Simulation summary

DFT (r2SCAN) run on Ta2Co2Pd [P4/mbm] finished: mean spins by Hirshfeld partitioning (Co) = 0.58 μB
DFT (r2SCAN) run on Bi2CrSc6 [P-62m] finished: mean spins by Hirshfeld partitioning (Cr) = 3.07 μB
DFT (r2SCAN) run on La2CoAgC [P4/mmm] (remark: The state that began with all its spins parallel has lost its moments, and lies 47 meV per spin above this order in r2SCAN, which is far less than parallel spins do in the model. So its spins don't follow the model, and none of these values can be relied on) finished: mean spins by Hirshfeld partitioning (Co) = 1.16 μB
DFT (r2SCAN) run on FeTaHf2 [P4/mmm] finished: mean spins by Hirshfeld partitioning (Fe) = 1.15 μB